Computed values

With r²SCAN+rVV10, we obtain for the etch step (*Si)3SiH + MeOH(g) → (*Si)3Si(OCH3) + H2(g) (MeOH replacing H) on Si(111) with every top Si atom bearing a single H (1.15 nm² cell) (remark: not checked against measurements) an adsorption energy before reaction (negative if bound) of -0.19 eV, a reaction energy (from the separated reactants to the separated products) of -0.70 eV, a reaction energy (from the separated reactants to the adsorbed products, before desorption) of -0.74 eV and a desorption energy of the gaseous product of 0.04 eV.
With RPBE//r²SCAN+rVV10, we obtain for the reaction O-H* + AlMe2(OiPr) → O-AlMe2* + iPrOH (first ligand exchange) on α-cristobalite SiO$_2$(101) slab with 4.9 single Si–OH groups per square nanometer of surface (1.63 nm² cell) (remark: not checked against measurements) an adsorption energy before reaction (negative if bound) of -0.31 eV, a reaction energy (from the separated reactants to the separated products) of -0.36 eV, a reaction energy (from the separated reactants to the separated products, at the best site found) of -0.52 eV, a reaction energy (from the separated reactants to the adsorbed products, before desorption) of -0.95 eV and a desorption energy of the gaseous product of 0.58 eV.